{"formula": "amorphous SiO2 with a methylated surface, used as a model of SiOCH, having 2.8 Si-CH3 and 1.4 OH per square nanometer", "case": "inhibitor layer of trimethoxy(propyl)silane (bound by Si(nPr)(OMe)3 + H* → SiC5H13O2* + CH4O), 1.45 nm² cell", "xc": "rev-vdW-DF2//r2SCAN+rVV10", "remark": "r2SCAN+rVV10 missed its lab check on layers' densities and losses; another form might fill its gaps; one patch of a glass that a learned potential made; the slab may have a lower form; this layer may not form", "maximum coverage before sites run out or added molecules gain over 0.6 eV less than the first [molecules per nm²]": 0.7}